First-principles data

1. Y1.25Sc3.75Ge3 (P63/mcm), disordered solid solution: r²SCAN volume 21.4 Å³ per atom
2. tetragonal CuNb4Si (001) surface (P4/mcc), Cu (out of CuSi) termination above 4 Nb and, on the other side, Si (out of CuSi) termination above 4 Nb: r²SCAN mean surface energy 2.55 J/m², mean tensile surface stress averaged over directions 2.6 N/m
3. Cu3VTe3Se (R3m), (10-11) surface, ending in half a plane of Cu over Te, from the bulk band edges: r²SCAN ionization potential 4.35 eV
4. HfTaC2 (P4/mmm), (001) surface, ending in TaC over HfC and, on the other side, ending in HfC over TaC: r²SCAN mean surface energy 1.85 J/m², mean tensile surface stress averaged over directions 3.5 N/m
5. ZnAl2O4 spinel (Fd-3m), Si on Al's site: HSE transition level above valence band (+1/0) 5.92 eV, transition level below conduction band (+1/0) 0.07 eV
6. triclinic Ag2VO6As (P-1), molybdenum atom occupying a vanadium lattice site: r2SCAN with HSE06 band edges transition level above valence band (+1/0) 1.97 eV, transition level below conduction band (+1/0) 0.94 eV
7. cubic ScY3O6 (Ia-3), vacant oxygen site: HSE transition level above valence band (+2/+1) 3.12 eV, transition level below conduction band (+2/+1) 2.25 eV, transition level above valence band (+1/0) 4.17 eV, transition level below conduction band (+1/0) 1.20 eV, transition level above valence band (0/-1) 5.11 eV, transition level below conduction band (0/-1) 0.26 eV
8. trigonal ScAgP2Se6 (P-31c), iodine atom occupying a selenium lattice site, in the growth that favours it most: r2SCAN+rVV10 with HSE06 band edges (remark: further charges may be stable) formation energy with Fermi level at valence band top (charge +1) 0.84 eV, formation energy with Fermi level at valence band top (charge 0) 2.03 eV, formation energy with Fermi level at valence band top (charge -1) 3.07 eV